Calculated properties

Calculations on a freestanding sheet of Pb4Te3Se with rev-vdW-DF2 (remark: doubtful: the cell and its end members may not have kept one structure) yield a mixing enthalpy ΔH_mix with respect to PbSe and PbTe in the same 2D structure of 13.31 meV per atom.